[MACE-MPA-0 (machine-learned potential)] Sc2Al [#194], Zn_Al defect, 1 in 12: ΔE_sub = 0.37 eV
[PBEsol] Hf2VCN2 [#156], Ta_Hf defect (next to 6 N), 1 in 8 (remark: doubtful: the cells may differ in a second way, such as a distortion that only some of them made, so their differences needn't come from the stated change): ΔE_sub = 1.51 eV
[HSE06] Ti4VGe3 [#15], W_V defect, 1 in 4: ΔE_sub = 0.55 eV
[PET-OMat-S+D3(BJ) (machine-learned potential)] CaIn2Te4 [#66], Bi_Te defect (site 2 of 2), 1 in 16: ΔE_sub = 1.55 eV
[HSE06] Y3AlN [#221], In_Al defect, 1 in 8: ΔE_sub = -0.52 eV
[r2SCAN] Nb3Mo13 [Amm2], Mn substituting for Mo (site 6 of 7), 1 in 26: ΔE_sub = 0.99 eV
[r2SCAN] Pd12CuSn3 [#123], Bi_Sn defect (site 1 of 2), 1 in 6: ΔE_sub = 0.99 eV
[PBEsol] Ga3PAsSb [#4], Sn_Sb defect, 1 in 8 (remark: doubtful): ΔE_sub = 0.59 eV
[SevenNet-l3i5 (machine-learned potential)] TiRu4Al3 [#139], Pt_Ru defect, 1 in 16: ΔE_sub = -1.01 eV
[PET-OMat-S (machine-learned potential)] Hf5FeSb2 [#15], Zn_Fe defect, 1 in 4: ΔE_sub = 0.26 eV
[HSE06] TaFeGe [#186], Mo_Ta defect, 1 in 12 (remark: doubtful: it includes the strain energy of another functional's geometry): ΔE_sub = 0.92 eV
[PBEsol] Mg2Hf2Pt3 [#166], Zr_Hf defect, 1 in 8: ΔE_sub = 0.07 eV
[HSE06] MgIn2GeN4 [I-42m], Al substituting for Mg, 1 in 5 (remark: doubtful: it includes the strain energy of another functional's geometry): ΔE_sub = 0.34 eV
[PBEsol] rutile-type IrO2, Ca_Ir defect, 1 in 8: ΔE_sub = -3.26 eV
[r2SCAN] Mg3Sc9O2 [P-3m1], Cd substituting for Mg (site 2 of 2), 1 in 6: ΔE_sub = -0.80 eV
[PBEsol] RhCo3Sb12 [R-3], Pb substituting for Sb (next to 1 Co, 1 Rh and 2 Sb), 1 in 24 (remark: doubtful): ΔE_sub = 0.86 eV
[PET-OMAD-S (machine-learned potential)] Ni3ZnC [#221], Al_Zn defect, 1 in 8: ΔE_sub = -0.74 eV
[LDA] TlCuMnSe2 [I-4m2], Bi substituting for Mn, 1 in 5 (remark: not the ground state; doubtful: it includes the strain energy of another functional's geometry): ΔE_sub = 0.65 eV
[LDA] AgZn3InS5 [#1], Mg_Zn defect (site 1 of 6), 1 in 12 (remark: doubtful: it includes the strain energy of another functional's geometry): ΔE_sub = -1.35 eV
[optPBE-vdW] BaCuBi [#194], Ge_Bi defect, 1 in 8: ΔE_sub = 0.57 eV
[PBEsol] Cu3Al [#59], Ge_Cu defect (site 1 of 2), 1 in 24: ΔE_sub = 0.41 eV
[PET-OMat-S (machine-learned potential)] V7Ni [#229], Co_Ni defect, 1 in 4: ΔE_sub = -0.33 eV
[HSE06] Ca2Ru2O7 [#141], Se_Ru defect, 1 in 8 (remark: doubtful: the run may have ended in a false, metastable or unconverged electronic or spin state): ΔE_sub = 0.05 eV
[r2SCAN+SOC] Hf2Si [I4/mcm], Pt substituting for Hf, 1 in 16 (remark: doubtful: it includes the strain energy of another functional's geometry): ΔE_sub = 0.84 eV
[PBEsol] Sr2Pt3Sn [#166], Na_Sr defect, 1 in 8: ΔE_sub = 0.92 eV
[r2SCAN+rVV10] MoCoGa [#216], Ni_Co defect, 1 in 8 (remark: doubtful): ΔE_sub = 0.37 eV
[r2SCAN] kesterite Cu2ZnSnSe4 [I-4], Al substituting for Cu (site 1 of 2), 1 in 8 (remark: doubtful): ΔE_sub = 0.02 eV
[HSE06] C15 TaCo2 [Fd-3m], Sb substituting for Co, 1 in 16 (remark: doubtful: the cells may be in different spin or electronic states, so their differences needn't come from the stated change): ΔE_sub = -1.12 eV
[rVV10] Sn2WMo2S10 [#1], In_Sn defect, 1 in 4: ΔE_sub = 0.23 eV
[r2SCAN] LaNiBi [#194], In_Bi defect, 1 in 12: ΔE_sub = 1.09 eV
[MACE-MPA-0 (machine-learned potential)] Pt7Cu5 [#5], Au_Pt defect (site 3 of 5), 1 in 21: ΔE_sub = 0.28 eV
[r2SCAN] CuO [#131], Ti_Cu defect, 1 in 16: ΔE_sub = -5.54 eV